Simulation summary

monoclinic Zr3N4 (C2/m, no. 12)
functional: DFT (r2SCAN)
average bond length from Zr to its 6 closest atoms: 2.233 Å

orthorhombic Sn2ZrHfO8 (Immm, no. 71)
functional: DFT (r2SCAN)
average bond length from Zr to its 6 closest atoms: 2.098 Å

monoclinic Zr2Hf2Se7Te (Pm, no. 6)
functional: r2SCAN+D3(BJ)
average bond length from Zr to its 6 closest atoms: 2.707 Å

monoclinic Sn2ZrHfS8 (C2/m, no. 12)
functional: r2SCAN+D3(BJ)
average bond length from Zr to its 6 closest atoms: 2.576 Å
average bond length from Hf to its 6 closest atoms: 2.556 Å